DFT results

At the PET-OMat-S (machine-learned potential) level, Ga2AlInAs3Sb [Cm] (-1% biaxial strain in the (100) plane) shows a strain energy of 1.991 meV/atom and a mean in-plane normal stress in the tension-positive convention of -1.242 GPa. According to PBEsol, Cs2GeP2 [Ibam] (-1.2% (100) biaxial strain) has a strain energy of 1.660 meV/atom and a mean in-plane normal stress in the tension-positive convention of -0.674 GPa. According to r²SCAN, ordered Mg0.4Cd0.4Hg0.2Te [Imm2] (-1.6% (100) biaxial strain) has a strain energy of 3.444 meV/atom and a mean in-plane normal stress in the tension-positive convention of -0.995 GPa. According to rigid-ion Morse (force field), cubic perovskite SrSiO3 (uniaxial strain ε = -1.5% along [110]) has a strain energy of 1.713 meV/atom and a σ_uniaxial (tensile > 0) of -3.556 GPa.